Calculated properties

With r2SCAN meta-GGA, we obtain for YNiC2 in Amm2 an electric field gradient Vzz at Y of -1.91 ×10²¹ V/m², an asymmetry parameter η of the Y EFG tensor of 0.47, an electric field gradient Vzz at Ni of -0.94 ×10²¹ V/m², an asymmetry parameter η of the Ni EFG tensor of 0.78, a magnitude of the Ni quadrupole coupling constant of 3.69 MHz and a highest-frequency Ni NQR line of 2.02 MHz.
With r2SCAN meta-GGA, we obtain for NbZnAl2 in I-4m2 an electric field gradient Vzz at Nb of -5.23 ×10²¹ V/m², an asymmetry parameter η of the Nb EFG tensor of 0.00, a magnitude of the Nb quadrupole coupling constant of 40.5 MHz, a highest-frequency Nb NQR line of 6.74 MHz, an electric field gradient Vzz at Zn of -3.63 ×10²¹ V/m² and an asymmetry parameter η of the Zn EFG tensor of 0.00.
With r2SCAN meta-GGA, we obtain for YBi(AsO4)2 in I-4m2 an electric field gradient Vzz at Y of -2.54 ×10²¹ V/m², an asymmetry parameter η of the Y EFG tensor of 0.00, an electric field gradient Vzz at Bi of -8.19 ×10²¹ V/m², an asymmetry parameter η of the Bi EFG tensor of 0.00, a magnitude of the Bi quadrupole coupling constant of 83.6 MHz and a highest-frequency Bi NQR line of 13.9 MHz.
Calculations on Sr2ZnZrSe5 in Cmc21 with r2SCAN+rVV10 yield an electric field gradient Vzz at Zn of 7.36 ×10²¹ V/m², an asymmetry parameter η of the Zn EFG tensor of 0.42, a magnitude of the Zn quadrupole coupling constant of 21.7 MHz, a highest-frequency Zn NQR line of 6.31 MHz, an electric field gradient Vzz at Zr of -5.39 ×10²¹ V/m² and an asymmetry parameter η of the Zr EFG tensor of 0.18.
With r2SCAN+rVV10, we obtain for C8H20Cl3NPd in Immm an electric field gradient Vzz at N of -0.26 ×10²¹ V/m², an asymmetry parameter η of the N EFG tensor of 0.73, a magnitude of the N quadrupole coupling constant of 0.130 MHz and a highest-frequency N NQR line of 0.121 MHz.
Calculations on Sc2InSn in P4/mmm with r2SCAN meta-GGA yield an electric field gradient Vzz at Sc of -1.25 ×10²¹ V/m², an asymmetry parameter η of the Sc EFG tensor of 0.87, a magnitude of the Sc quadrupole coupling constant of 6.66 MHz, a highest-frequency Sc NQR line of 1.31 MHz, an electric field gradient Vzz at In of -17.5 ×10²¹ V/m² and an asymmetry parameter η of the In EFG tensor of 0.00.
With r2SCAN meta-GGA, we obtain for W2Cr in Cmcm an electric field gradient Vzz at Cr of -0.61 ×10²¹ V/m², an asymmetry parameter η of the Cr EFG tensor of 0.66, a magnitude of the Cr quadrupole coupling constant of 2.22 MHz and a highest-frequency Cr NQR line of 1.19 MHz.
Calculations on CaMnOS in Cmc21 with r2SCAN meta-GGA yield an electric field gradient Vzz at S of -2.02 ×10²¹ V/m², an asymmetry parameter η of the S EFG tensor of 0.09, a magnitude of the S quadrupole coupling constant of 3.40 MHz and a highest-frequency S NQR line of 1.70 MHz.
Calculations on Pb2HgO2Br2 in C2/m with r2SCAN+rVV10 yield an electric field gradient Vzz at Pb of 25.1 ×10²¹ V/m², an asymmetry parameter η of the Pb EFG tensor of 0.98, an electric field gradient Vzz at O of 7.65 ×10²¹ V/m², an asymmetry parameter η of the O EFG tensor of 0.08, a magnitude of the O quadrupole coupling constant of 4.73 MHz and a highest-frequency O NQR line of 1.42 MHz.
With r2SCAN+U, we obtain for Ba3CoSb2O9 in P63/mmc an electric field gradient Vzz at Co of 8.43 ×10²¹ V/m², an asymmetry parameter η of the Co EFG tensor of 0.00, a magnitude of the Co quadrupole coupling constant of 85.6 MHz, a highest-frequency Co NQR line of 18.3 MHz, an electric field gradient Vzz at Sb of 1.60 ×10²¹ V/m² and an asymmetry parameter η of the Sb EFG tensor of 0.07.
With r2SCAN meta-GGA, we obtain for La3Co2Ga3 in C2/m an electric field gradient Vzz at Co of 10.1 ×10²¹ V/m², an asymmetry parameter η of the Co EFG tensor of 0.25, a magnitude of the Co quadrupole coupling constant of 102 MHz and a highest-frequency Co NQR line of 21.8 MHz.
With r2SCAN meta-GGA, we obtain for K4HF3 in Pm-3m an electric field gradient Vzz at H of 0.00 ×10²¹ V/m² and an electric field gradient Vzz at F of 0.00 ×10²¹ V/m².
With r2SCAN meta-GGA, we obtain for Ba2Pd4AgSn3 in P-4m2 an electric field gradient Vzz at Ba of -2.08 ×10²¹ V/m², an asymmetry parameter η of the Ba EFG tensor of 0.79, a magnitude of the Ba quadrupole coupling constant of 11.9 MHz, a highest-frequency Ba NQR line of 6.53 MHz, an electric field gradient Vzz at Ag of 6.04 ×10²¹ V/m² and an asymmetry parameter η of the Ag EFG tensor of 0.00.
Calculations on EuAtCl in Pnma with r2SCAN+rVV10 yield an electric field gradient Vzz at Eu of 3.19 ×10²¹ V/m², an asymmetry parameter η of the Eu EFG tensor of 0.52, a magnitude of the Eu quadrupole coupling constant of 69.6 MHz, a highest-frequency Eu NQR line of 19.9 MHz, an electric field gradient Vzz at At of -17.3 ×10²¹ V/m² and an asymmetry parameter η of the At EFG tensor of 0.13.
Calculations on NaLi2TaSe4 in P-42m with r2SCAN+rVV10 yield an electric field gradient Vzz at Se of -1.46 ×10²¹ V/m² and an asymmetry parameter η of the Se EFG tensor of 0.86.
With r2SCAN meta-GGA, we obtain for Ba2InZrO6 in P4/mmm an electric field gradient Vzz at Ba of -0.11 ×10²¹ V/m², an asymmetry parameter η of the Ba EFG tensor of 0.00, a magnitude of the Ba quadrupole coupling constant of 0.618 MHz, a highest-frequency Ba NQR line of 0.309 MHz, an electric field gradient Vzz at In of 1.24 ×10²¹ V/m² and an asymmetry parameter η of the In EFG tensor of 0.00.
With r2SCAN meta-GGA, we obtain for GdPdAl in Pnma an electric field gradient Vzz at Gd of 10.8 ×10²¹ V/m², an asymmetry parameter η of the Gd EFG tensor of 0.03, a magnitude of the Gd quadrupole coupling constant of 331 MHz, a highest-frequency Gd NQR line of 165 MHz, an electric field gradient Vzz at Pd of 14.4 ×10²¹ V/m² and an asymmetry parameter η of the Pd EFG tensor of 0.27.
Calculations on Ba2LaPaO6 in P21/c with r2SCAN meta-GGA yield an electric field gradient Vzz at Ba of -9.02 ×10²¹ V/m², an asymmetry parameter η of the Ba EFG tensor of 0.03, a magnitude of the Ba quadrupole coupling constant of 51.5 MHz, a highest-frequency Ba NQR line of 25.7 MHz, an electric field gradient Vzz at La of 3.74 ×10²¹ V/m² and an asymmetry parameter η of the La EFG tensor of 0.45.
Calculations on MgAl10O16 in R3m with r2SCAN meta-GGA yield an electric field gradient Vzz at Mg of 0.97 ×10²¹ V/m², an asymmetry parameter η of the Mg EFG tensor of 0.00, a magnitude of the Mg quadrupole coupling constant of 4.66 MHz and a highest-frequency Mg NQR line of 1.40 MHz.
Calculations on Fe2MnSn in I4mm with r2SCAN meta-GGA yield an electric field gradient Vzz at Fe of -3.02 ×10²¹ V/m², an asymmetry parameter η of the Fe EFG tensor of 0.42, an electric field gradient Vzz at Mn of -1.62 ×10²¹ V/m², an asymmetry parameter η of the Mn EFG tensor of 0.00, a magnitude of the Mn quadrupole coupling constant of 13.0 MHz and a highest-frequency Mn NQR line of 3.89 MHz.
Calculations on Sc2MnAlC in P4/mmm with r2SCAN meta-GGA yield an electric field gradient Vzz at C of -0.10 ×10²¹ V/m² and an asymmetry parameter η of the C EFG tensor of 0.00.
With r2SCAN+U, we obtain for KIn2PuBr6 in R3 an electric field gradient Vzz at K of 0.72 ×10²¹ V/m², an asymmetry parameter η of the K EFG tensor of 0.18, a magnitude of the K quadrupole coupling constant of 1.05 MHz and a highest-frequency K NQR line of 0.529 MHz.
With r2SCAN meta-GGA, we obtain for Y5ZnAl4 in P4/mmm an electric field gradient Vzz at Zn of 1.44 ×10²¹ V/m², an asymmetry parameter η of the Zn EFG tensor of 0.00, a magnitude of the Zn quadrupole coupling constant of 4.25 MHz and a highest-frequency Zn NQR line of 1.28 MHz.
Calculations on Sr3GeN in Pm-3m with r2SCAN+rVV10 yield an electric field gradient Vzz at Sr of -19.6 ×10²¹ V/m², an asymmetry parameter η of the Sr EFG tensor of 0.00, a magnitude of the Sr quadrupole coupling constant of 144 MHz, a highest-frequency Sr NQR line of 24.1 MHz, an electric field gradient Vzz at Ge of 0.00 ×10²¹ V/m² and an electric field gradient Vzz at N of 0.00 ×10²¹ V/m².
With r2SCAN meta-GGA, we obtain for Fe3Co4Rh in P4/mmm an electric field gradient Vzz at Co of 0.44 ×10²¹ V/m², an asymmetry parameter η of the Co EFG tensor of 0.02, a magnitude of the Co quadrupole coupling constant of 4.47 MHz, a highest-frequency Co NQR line of 0.957 MHz, an electric field gradient Vzz at Rh of 2.13 ×10²¹ V/m² and an asymmetry parameter η of the Rh EFG tensor of 0.00.
With r2SCAN meta-GGA, we obtain for ZrV4Mn5 in P4/mmm an electric field gradient Vzz at Zr of -8.13 ×10²¹ V/m², an asymmetry parameter η of the Zr EFG tensor of 0.00, a magnitude of the Zr quadrupole coupling constant of 34.6 MHz and a highest-frequency Zr NQR line of 10.4 MHz.
With r2SCAN meta-GGA, we obtain for Ca2NiSn6 in Amm2 an electric field gradient Vzz at Ni of -3.03 ×10²¹ V/m², an asymmetry parameter η of the Ni EFG tensor of 0.20, a magnitude of the Ni quadrupole coupling constant of 11.9 MHz and a highest-frequency Ni NQR line of 5.97 MHz.
Calculations on C30H41KO6Si in R3m with r2SCAN+rVV10 yield an electric field gradient Vzz at K of 2.82 ×10²¹ V/m², an asymmetry parameter η of the K EFG tensor of 0.00, a magnitude of the K quadrupole coupling constant of 4.11 MHz, a highest-frequency K NQR line of 2.06 MHz, an electric field gradient Vzz at Si of -2.00 ×10²¹ V/m² and an asymmetry parameter η of the Si EFG tensor of 0.00.
With r2SCAN+rVV10, we obtain for Ba2AgZrTe5 in Cmc21 an electric field gradient Vzz at Ag of -1.68 ×10²¹ V/m², an asymmetry parameter η of the Ag EFG tensor of 0.53, an electric field gradient Vzz at Zr of -5.03 ×10²¹ V/m², an asymmetry parameter η of the Zr EFG tensor of 0.13, a magnitude of the Zr quadrupole coupling constant of 21.4 MHz and a highest-frequency Zr NQR line of 6.40 MHz.
With r2SCAN meta-GGA, we obtain for SrPd6Al4 in P-6m2 an electric field gradient Vzz at Sr of -3.30 ×10²¹ V/m², an asymmetry parameter η of the Sr EFG tensor of 0.00, a magnitude of the Sr quadrupole coupling constant of 24.4 MHz and a highest-frequency Sr NQR line of 4.06 MHz.
Calculations on Sc4Ni2Sn5 in P2/m with r2SCAN meta-GGA yield an electric field gradient Vzz at Ni of -3.94 ×10²¹ V/m², an asymmetry parameter η of the Ni EFG tensor of 0.81, a magnitude of the Ni quadrupole coupling constant of 15.4 MHz and a highest-frequency Ni NQR line of 8.52 MHz.
Calculations on La3Ni2Ga4 in C2/m with r2SCAN meta-GGA yield an electric field gradient Vzz at Ni of 8.73 ×10²¹ V/m², an asymmetry parameter η of the Ni EFG tensor of 0.07, a magnitude of the Ni quadrupole coupling constant of 34.2 MHz and a highest-frequency Ni NQR line of 17.1 MHz.